wet-etch step in which HF in water breaks the Ge-Si bond of the SiGe cluster model GeF3-SiH3, 3 additional explicit water molecules, 1 M etchant, associative pathway, not the lowest path found by DLPNO-CCSD(T)/CBS//B3LYP-D4 plus ωB97M-V/SMD solvation (remark: this method missed its lab check; ωB97M-V's barriers for Ge and SiGe are far above those from measured etch rates) → Gibbs energy barrier at 25 °C (largest rise from the reactants or any minimum reached first) 213.3 kJ/mol
bare Ru(0001), (cyclopentadienyl)tris(dimethylamido)hafnium adsorbed on a full inhibitor layer of ethanol (bound by EtOH → C2H5O* + ½ H2; 5.7 per nm²), less one molecule per cell,, 1.57 nm² cell, gas at 10 Pa by transition-state theory on r2SCAN+rVV10 (remark: not checked against measurements; with estimated vibrations) → log10 of the equilibrium fractional coverage by the intact molecule, ignoring reactions (250 °C) -9.4
amorphous Ga-Zn oxide (Ga:Zn = 5:1), Zn atom (neighbours O at 1.90, 1.93, 2.00 and 2.09 Å; nearest metal Ga at 2.85 Å; 5.06 Å from the defect) at an O vacancy (charge +1; the missing O was bonded to 2 Ga and 1 Zn; nearest metals Ga at 1.7 Å, Ga at 2.5 Å, Zn at 2.8 Å, Ga at 3.4 Å and Ga at 3.6 Å) by HSE06 on r2SCAN geometries (remark: not checked against measurements; a learned potential made the glass; it may ionize in a larger cell; the isotropic part lacks core polarization; this form is never the stable one in HSE06) → isotropic ⁶⁷Zn hyperfine coupling 21.8 MHz, principal ⁶⁷Zn hyperfine value (smallest in size) 21.2 MHz, principal ⁶⁷Zn hyperfine value (middle in size) 21.4 MHz, principal ⁶⁷Zn hyperfine value (largest in size) 22.7 MHz
SiH2Br2 adsorbed on Mo(111) by rev-vdW-DF2 (remark: this method missed its lab check on binding energies; some starts fell apart, so it may be short-lived) → harmonic free energy of adsorption at 10 Pa (200 °C) 0.32 eV, harmonic free energy of adsorption at 10 Pa (300 °C) 0.56 eV, harmonic free energy of adsorption at 10 Pa (400 °C) 0.81 eV
bare (-111) surface of monoclinic HfO2, etch step Cl2(g) → Cl (on 1 Hf and 1 O) + Cl (on 1 Hf) (Cl2 breaking its Cl-Cl bond), cell area 1.31 nm² by RPBE//r2SCAN+rVV10 (remark: not checked against measurements; a higher saddle may lie on the way; the saddle covers only a later part of the step; the saddle covers only part of the step) → reverse barrier 0.30 eV
Si(100)-(2×1), with one H on each dimer atom, reacted AlHMe2 (inserted into a surface Si-Si bond), coverage 0.85 per nm² by r2SCAN on r2SCAN+rVV10 geometries (remark: other products may be lower) → shift of the vacuum level by the adsorbate (relative to the adsorbate-free surface) -0.01 eV
oxygen vacancy (V_O) close to the interface between amorphous Al2O3 and amorphous InGaZn4O7, 2.6 Å into the amorphous InGaZn4O7 from interface 2, total charge +1, reaction: H in the O vacancy → the vacancy + H on a nearby anion by hybrid DFT (HSE06) (remark: one path at one site in one model; not checked against measurements) → forward barrier 1.56 eV
amorphous MoO3 with 4.1 OH/nm² (model of the native oxide on Mo), reaction O-H* + HfCp(NMe2)3 → O-Hf(C5H5)(NMe2)2* + HNMe2 (HfCp(NMe2)3 = (cyclopentadienyl)tris(dimethylamido)hafnium), supercell area of 1.46 nm² by HSE06-D3(BJ)//r2SCAN+rVV10 (remark: not checked against measurements; its electronic state is in doubt; one patch of a glass that a learned potential made) → reaction energy (from the separated reactants to the adsorbed products) -2.22 eV, reaction energy (from the separated reactants to the separated products) -1.53 eV
gaseous ZnHEt, name: ethylhydridozinc by ωB97M-V without VV10//ωB97X-D3(BJ) (remark: not checked against measurements) → mean static electronic polarizability 7.90 Å³
w-Al0.67Sc0.33N with Ca at 6.25% of the metal sites and charge-balancing vacancies at 2.08% of the N sites, unstressed, one Al29Sc16Ca3N47 SQS, uniform polarity inversion across the flat-layer hexagonal state by DFT-LDA (remark: the same calculation in r2SCAN+rVV10 missed its lab check; real films switch at far lower fields) → intrinsic coercive field from the path's steepest slope (forward) 9.2 MV/cm, intrinsic coercive field from the path's steepest slope (backward) 4.6 MV/cm
monoclinic ZrO2 [P21/c] by RPBE//rev-vdW-DF2 (remark: not checked against measurements) → harmonic enthalpy of formation at 298 K (from solid Zr and O2 gas at 1 bar) -3.206 eV/atom
coincidence interface of B20 CoSi(001) with N-terminated TiN(111), coincidence-site match of 6:15 surface cells, θ = 0°, TiN strain 1.5%, -2.4% by r2SCAN+rVV10 (remark: the same calculation in r2SCAN missed its lab check; an idealized interface; the interface was relaxed in a higher electronic state; its electronic or magnetic state is unsure) → work of adhesion 2.29 J/m², work of separation (each face keeping its interfacial atoms) 2.28 J/m²
the gas-phase reaction NbCl5 + SiH4 → NbHCl4 + SiH3Cl by transition-state theory on PBE0-D3(BJ) (remark: not checked against measurements) → log10 of the rate per molecule in s⁻¹ under 100 Pa of the co-reactant (200 °C) -4.2, log10 of the rate per molecule in s⁻¹ under 100 Pa of the co-reactant (300 °C) -2.9, log10 of the rate per molecule in s⁻¹ under 100 Pa of the co-reactant (400 °C) -2.0
NiAl [Pm-3m], carbon at an interstitial site (C_i), other low-energy C position, 2 Al + 4 Ni coordination, distance to nearest ideal Al site 1.43 Å by DFT (r2SCAN) (remark: not checked against measurements) → relative energy (above r2SCAN's most stable site, which has C next to 2 Ni and 4 Al; without zero-point energy) 0.02 eV
GaN, vacancy-iron pair (VN–FeGa), charge +1, spin 5/2, about Cs symmetry, nucleus: Ga with 3 N at 1.92 Å, 3.23 Å from the atom with the most spin by hybrid DFT (HSE06) → quadrupole coupling eQVzz/h of ⁶⁹Ga 58.4 MHz, field-gradient asymmetry η 0.02, net spin on the atom (in its Voronoi cell) 0.032 electrons, net s spin on the atom (in its PAW sphere) 0.003 electrons, net p spin on the atom (in its PAW sphere) 0.011 electrons, net d spin on the atom (in its PAW sphere) 0.001 electrons
non-crystalline In–Ga–Zn oxide with [In]:[Ga]:[Zn] = 4:2:3, O atom (neighbours Zn at 1.93 Å (which has 4 O), Zn at 2.02 Å (4 O), In at 2.06 Å (5 O)), undefected host, quenched structure no. 1 by HSE06 ΔSCF on r2SCAN geometries (remark: not checked against measurements; a learned potential made the glass) → core-level O 1s binding-energy shift (relative to its element's mean in the defect-free film) -0.67 eV
gas-phase ion-pair formation e⁻ + Ti(NH2)(NMe2)2 → Ti(NH2)(NMe2)⁺ + NMe2⁻ + e⁻ by r2SCAN-D4//ωB97X-D3(BJ) (remark: not checked against measurements) → thermochemical threshold energy at 0 K 9.08 eV
wurtzite AlN with Be on 25% of the cation sites and Sn on 25% of the cation sites, stress-free, one quasi-random Al24Be12Sn12N48 cell by DFT (r2SCAN) (remark: the same calculation in HSE06 missed its lab check) → calculated band gap (counting any defect levels) 2.08 eV
H loss from CH3CH2CH2* to give CH3CH2CH* and H* on the N-terminated (10-11) facet of epsilon-TaN by RPBE//rev-vdW-DF2 (remark: not checked against measurements) → reaction energy (each species adsorbed separately) -0.51 eV
β-Si3N4 [P63/m], As on N's site, on the N site with 3 Si neighbours at a mean 1.74 Å, net spin 1 μB at charge -1 and 0 μB at charge -2, in a metastable form at charge -2 by DFT (r2SCAN) (remark: one charge is never the lowest (negative U); such values missed their lab check) → relaxation energy (charge -1, from the geometry of charge -2) 1.86 eV, Huang Rhys factor (charge -1, from the geometry of charge -2) 40, effective phonon energy (charge -1, along the -1/-2 configuration coordinate) 43 meV, relaxation energy (charge -2, from the geometry of charge -1) 1.34 eV, Huang Rhys factor (charge -2, from the geometry of charge -1) 25, effective phonon energy (charge -2, along the -1/-2 configuration coordinate) 49 meV
aqueous conversion of [Cu(SO4)2(H2O)4]²⁻ (octahedral, doublet, ligand bound by 2 sulfuryl O) to [Cu(SO4)2(H2O)2]²⁻ (square pyramidal, doublet, ligand bound by 3 sulfuryl O), balanced by liquid water; ligand, in any protonation state: sulfate by LC-ωPBE-D3(BJ)/SMD//B3LYP-D4 with no outer waters (remark: not checked against measurements) → standard Gibbs energy change at 25 °C -16.0 kJ/mol
gaseous AlCl(PH3)⁺, doublet, cation of: chloro(phosphine)aluminium by ωB97X-D3(BJ) → Hirshfeld charge on the Al atom 0.59 e, Hirshfeld charge on the Cl atom -0.10 e, Hirshfeld charge on the phosphine ligand 0.52 e, Hirshfeld spin population on the Al atom 0.77, Hirshfeld spin population on the Cl atom 0.09, Hirshfeld spin population on the phosphine ligand 0.14
gas-phase reaction BMe2I → BMe2 + I by a collision-limit estimate on r2SCAN-D4//PBE0-D3(BJ) (remark: not checked against measurements) → log10 of an upper bound on the high-pressure rate constant in s⁻¹ (200 °C) -21.0, log10 of an upper bound on the high-pressure rate constant in s⁻¹ (300 °C) -14.4, log10 of an upper bound on the high-pressure rate constant in s⁻¹ (400 °C) -9.8
gas-phase DI channel e⁻ + NF2Br → 2e⁻ + NF2⁺ + Br by B2GP-PLYP-D3(BJ)//ωB97X-D3(BJ) (remark: not checked against measurements) → thermochemical threshold energy at 0 K 12.57 eV
gaseous HfBr2, name: hafnium dibromide by ωB97X-D3(BJ) → Hf-Br distance (center to ligand) 2.464 Å, Br-Hf-Br angle 180 degrees
RuCp2 adsorbed on diamond(100)-(2×1), with one H on each dimer atom, coverage 0.99 per nm², intact by HSE06-D3//r2SCAN+rVV10 (remark: not checked against measurements) → adsorption energy (negative if bound) -0.50 eV
C2H4/IrSi(011), Si-terminated (axes b < a < c), A = 1.57 nm² by rev-vdW-DF2 (remark: not checked against measurements; lies above a mixture of thinner and denser layers in rev-vdW-DF2) → mean adsorption energy per adsorbate (negative if bound) (1.9 per nm²) -1.21 eV, mean adsorption energy per adsorbate (negative if bound) (2.5 per nm²) -1.23 eV, mean adsorption energy per adsorbate (negative if bound) (3.8 per nm²) -1.25 eV
amorphous In-Ga-Zn oxide (In:Ga:Zn = 4:1:1), O atom (neighbours Ga at 1.94 Å (which has 4 O), Ga at 1.98 Å (3 O), In at 2.23 Å (6 O), In at 2.41 Å (5 O); 1.71 Å from the defect) at an O vacancy (charge 0; the missing O was bonded to 1 In and 2 Ga; nearest metals Ga at 1.4 Å, In at 1.9 Å, Ga at 2.0 Å, In at 3.5 Å and In at 3.6 Å) by r2SCAN with half a core hole (remark: such values missed their lab check; a learned potential made the glass) → shift of the onset of the O K-edge absorption (relative to the same atom without the defect) 0.20 eV, shift of the centroid of the O K-edge absorption (relative to the same atom without the defect) -0.38 eV
gaseous IrF(NH2), name: amidofluoroiridium by ωB97X-D3(BJ) (remark: a ground state's spin is unsure) → Hirshfeld charge on the Ir atom 0.16 e, Hirshfeld charge on the F atom -0.22 e, Hirshfeld charge on the amido ligand 0.07 e, Hirshfeld spin population on the Ir atom 0.93, Hirshfeld spin population on the F atom 0.09, Hirshfeld spin population on the amido ligand -0.02
gas-phase reaction Ti(nBu)(NMe2)3 → TiH(NMe2)3 + C4H8, C4H8: 1-butene by transition-state theory on ωB97M(2)//ωB97M-V (remark: not checked against measurements) → log10 of the high-pressure rate constant in s⁻¹ (200 °C) -4.2, log10 of the high-pressure rate constant in s⁻¹ (300 °C) -1.2, log10 of the high-pressure rate constant in s⁻¹ (400 °C) 0.9
gaseous HfF3(NH3), name: amminetrifluorohafnium by ωB97M-V//ωB97X-D3(BJ) → Hf 6s share of the extra electron's orbital in the relaxed anion 46 %, Hf 5d share of the extra electron's orbital in the relaxed anion 41 %, share of the extra electron's orbital in the relaxed anion that lies outside the free atoms' occupied shells 8 %, root-mean-square radius of the extra electron's orbital in the relaxed anion 2.4 Å
HfSi [Pnma], oxygen at an interstitial site (O_i) by DFT (r2SCAN) (remark: not checked against measurements) → formation energy relative to that of O's most stable site (extreme Hf-rich limit, where a native defect costs no energy) 2.61 eV, formation energy relative to that of O's most stable site (extreme Si-rich limit, where a native defect costs no energy) 0.27 eV, formation energy relative to that of O's most stable site (chemical potentials midway between their two extremes) 0.64 eV